Calculations on a Si dangling bond (backed by one Ge, one O and one Si) near the interface of HfO2/SiO2 on Si0.5Ge0.5(001) strained to Si (0.7 Å into the Si0.5Ge0.5 from interface 1, the upper (001) face of Si0.5Ge0.5 against SiO2, total charge 0, reaction: Si• + HF → Si-F + H) with DFT-r2SCAN (remark: one path at one site in one model; the released atom ends up bonded, not free; not checked against measurements) yield a forward reaction barrier of 1.00 eV, a reverse activation energy of 1.73 eV and a ΔE_rxn of -0.73 eV.